Formula; Case; Theory; Remark; ¹⁷O quadrupolar coupling constant C_Q [MHz]; ηQ
amorphous InGaZnO4; "O atom (neighbours Ga at 1.91 Å (which has 4 O), Ga at 1.96 Å (5 O), Ga at 1.97 Å (3 O), In at 2.47 Å (6 O); 3.25 Å from the defect) at an O vacancy (charge 0; the missing O was bonded to 1 Ga and 3 Zn; nearest metals Ga at 1.5 Å, Zn at 1.5 Å, Zn at 2.6 Å, Zn at 2.7 Å and Ga at 3.6 Å)"; LAK on r2SCAN geometries; "such values missed their lab check; a learned potential made the glass"; -2.53; 0.85